Calculated properties

compound; case; method; remark; quadrupole coupling C_Q of ¹⁷O [MHz]
InGaZnO4 (amorphous, quench rate = 3 K/ps); "O atom (bonded to 1 Ga and 3 Zn; 3.31 Å from the defect) at an O vacancy holding one H (charge -1; as H on metal; the missing O was bonded to 2 Ga and 1 Zn; nearest metals Zn at 1.4 Å, Ga at 1.4 Å, Ga at 2.0 Å, Zn at 3.4 Å and Zn at 3.7 Å)"; LAK on r²SCAN geometries; "such values missed their lab check; a learned potential made the glass; it may ionize in a larger cell; metals trap two of the electrons, and in HSE06 such forms are almost never as stable as charge +1"; -2.67